First-principles data

1. a-Si<sub>28.2</sub>Y<sub>6.2</sub>O<sub>65.6</sub>: r2SCAN+rVV10 (remark: a learned potential made the glass) material density 2.80 g/cm^3
2. MoWNiSi amorphous alloy (atomic ratio Mo:W:Ni:Si = 38:18:13:31): r²SCAN (remark: a learned potential made the glass) material density 10.0 g/cm^3
3. a-Si<sub>22.8</sub>Zr<sub>8</sub>Zn<sub>3.8</sub>O<sub>65.4</sub>: r2SCAN+rVV10 (remark: a learned potential made the glass) material density 3.139 g/cm^3, Young's modulus 73.955 GPa, average number of nearest neighbors per cation 4.392, mean bond distance 1.799 angstrom, energy of formation ΔE<sub>f</sub> -2.999 eV/atom
4. a-Zn<sub>20.8</sub>Ga<sub>10.6</sub>Zr<sub>8.5</sub>In<sub>2.5</sub>O<sub>57.5</sub>: r2SCAN+rVV10 (remark: a learned potential made the glass) material density 5.42 g/cm^3
5. a-GeAsSe (atomic ratio Ge:As:Se = 14:12:74): r2SCAN+rVV10 (remark: a learned potential made the glass) material density 4.184 g/cm^3, Young's modulus 12.708 GPa, average CN 2.400, mean bond distance 2.387 angstrom, energy of formation ΔE<sub>f</sub> -0.082 eV/atom
6. a-Al<sub>29.9</sub>Hf<sub>8.4</sub>O<sub>61.7</sub>: r2SCAN+rVV10 (remark: a learned potential made the glass) material density 4.89 g/cm^3
7. a-Hf<sub>23.9</sub>Y<sub>5.9</sub>Si<sub>3.1</sub>Al<sub>1.7</sub>O<sub>65.4</sub>: r2SCAN+rVV10 (remark: a learned potential made the glass) material density 8.031 g/cm^3, Young's modulus 148.927 GPa, average number of nearest neighbors per cation 6.215, mean bond distance 2.110 angstrom, energy of formation ΔE<sub>f</sub> -3.670 eV/atom
8. non-crystalline Si<sub>0.81</sub>Sr<sub>0.13</sub>Ta<sub>0.06</sub>O<sub>1.9</sub>: a learned potential mass density ρ<sub>m</sub> 2.839 g/cm^3, atomic number density ρ<sub>0</sub> 65.793 atoms/nm³, coordination number averaged over all cations 4.429